Computed values

When ReAlGe in P4/nmm is calculated with DFT-HSE06, the computed band-gap energy is 0.75 eV.
When Zr4N3 in C2/m (compare: mixture) is calculated with DFT (LDA), the V0 (LDA) is 13.29 Å³ per atom and the energy of formation ΔEf (DFT-LDA) is -1.893 eV/atom.
We ran DFT-HSE06 on ScSe5 in P-1, no. 2 and found that its computed smallest direct band-gap energy Eg,dir is 1.80 eV.
We ran DFT-HSE06 on Cu2MgGeTe4 in I-42m, no. 121 and found that its computed band-gap energy is 0.87 eV.
When Li3V5O8 in R-3m is calculated with DFT-r2SCAN, the density ρ is 4.70 g cm⁻³, the decomposition energy ΔEd (compound minus competing phases) is 11 meV per atom and the cohesive energy is 5.67 eV/atom.
We ran DFT-r2SCAN on the (10-1) surface of RbLiCd3S4 in Cm, no. 8 and found that its surface energy γ is 0.38 J m-2.
When BaMgPF in P4/nmm is calculated with DFT-r2SCAN, the density ρ is 3.96 g cm⁻³, the decomposition energy ΔEd (compound minus competing phases) is -30 meV per atom and the cohesive energy is 4.31 eV/atom.
When D019 Fe3Ge in P63/mmc is calculated with DFT-r2SCAN, the density ρ is 8.13 g cm⁻³, the decomposition energy ΔEd (compound minus competing phases) is 37 meV per atom, the cohesive energy is 4.51 eV/atom and the total DOS at the Fermi energy is 0.53 per eV per atom.
When Zr5Ir3 in P63/mcm, no. 193 is calculated with DFT-r2SCAN, the magnetic moment is 0.00 μB per atom.
When CaB2C2 in I4/mcm is calculated with DFT-HSE06, the magnetic moment is 0.00 μB per atom.
When Ca4AsCl5 in Cmmm, no. 65 is calculated with diffusion Monte Carlo on cohesion (with LDA's fixed nodes, against r2SCAN), the change in cohesive energy on going from DFT to diffusion QMC is -0.08 eV/atom.
We ran DFT-r2SCAN on La8Ge5Te in I-4, no. 82 and found that its magnetic moment is 0.00 μB per atom.